Simulation summary

V4Pd5 (I4/mmm), (001) surface, 5.5 Å film by r2SCAN => theoretical band gap 0.00 eV
(001) AlFe2 surface (#141), 16.7 Å thick by LDA => work function 4.40 eV
Rh2BaF12 (#2), 2D sheet, 2 ML by PET-OMat-S+D3(BJ) (machine-learned potential) => cleavage energy 0.20 J/m2
Mg2CdTe3 (Cc), (010) surface, 20.5 Å film by PBEsol => ionization energy 5.71 eV
Ca4Al6O13 (I-43m), Hg substituting for Al, 1 in 12 by MACE-MPA-0 (machine-learned potential) => substitution energy 7.82 eV
W3TaN4 (#187), sulfur dopant on a nitrogen site (next to 3 Ta and 3 W), sublattice concentration 1/16 by HSE06 => density of states within about 0.4 eV of the Fermi level 0.312 states/eV per atom
Pt2Au (I4/mmm), (100) surface, 8.4 Å film by v2-sregTM => density of states within about 0.2 eV of the Fermi level 1.209 states/eV per atom
Cu2Pd7 (#12) by r2SCAN => bulk modulus 180 GPa
(010) Cu2AsSe2S surface (#36), 7.3 Å thick by HSE12 (remark: doubtful: it includes the strain energy of another functional's geometry) => surface energy 0.09 J/m2
SnV6Ge (#200), antimony dopant on a tin site, sublattice concentration 1/4 by r²SCAN+SOC => density of states within about 0.4 eV of the Fermi level 1.209 states/eV per atom
(010) NbYN2O surface (#26), 6.2 Å thick by HISS => ionization energy 6.31 eV
CaPd4In2 (I4/mcm), (101) surface, 11.6 Å film by HSE06 => work function 3.90 eV
(11-20) ScAcTeO6 surface (#149), 10.7 Å thick by PBEsol => surface energy 1.21 J/m2
(101) ZnPd4Sc5 surface (#123), 9.6 Å thick by LDA => density of states within about 0.2 eV of the Fermi level 0.881 states/eV per atom
VWS4 (#164), chromium dopant on a vanadium site, sublattice concentration 1/6 by PBEsol (remark: doubtful: the run may have ended in a false, metastable or unconverged electronic or spin state) => density of states within about 0.4 eV of the Fermi level 0.388 states/eV per atom, net spin moment of the cell 0.000 μB, largest spin moment on one atom 0.000 μB
Al7Pd2Y3 (#166), indium dopant on a palladium site, sublattice concentration 1/8 by SG4 => density of states within about 0.4 eV of the Fermi level 0.459 states/eV per atom
(11-20) Cd4NaAs3 surface (#166), 11.1 Å thick by r²SCAN+D3(BJ) => work function 4.56 eV
Zr4C2NO (Cmmm) by LDA => theoretical band gap 0.00 eV
In5P2As2Sb (Cm), Sn substituting for In (next to 2 As and 2 P), 1 in 15 by r2SCAN => lattice constant a 14.37 Å, lattice constant b 4.353 Å, lattice constant c 10.61 Å, mean distance from the doped site to its 4 nearest neighbours 2.667 Å, change in volume per atom 1.097 %
(10-10) CoTiGe surface (#186), 6.9 Å thick by LDA (remark: doubtful: it includes the strain energy of another functional's geometry) => surface energy 2.86 J/m2
AgCrY2C (#123), lutetium dopant on an yttrium site, sublattice concentration 1/12 by r2SCAN => lattice constant a 5.009 Å, lattice constant c 3.888 Å, mean distance from the doped site to its 2 nearest neighbours 2.463 Å, change in volume per atom -0.588 %
(100) CrHfN surface (#129), 7.7 Å thick by SevenNet-0 (machine-learned potential) => surface energy 2.16 J/m2
K2SiAs2 (#72) by HSE06 => theoretical widest gap near the Fermi level 1.707 eV, theoretical gap between filled and empty levels 1.707 eV
(001) Co8Mn surface (#139), 3.5 Å thick by HSE06 (remark: doubtful: the cells may be in different spin or electronic states, so their differences needn't come from the stated change) => density of states within about 0.2 eV of the Fermi level 0.137 states/eV per atom, spin polarisation near the Fermi level 99.11 %, largest spin moment on one atom 4.220 μB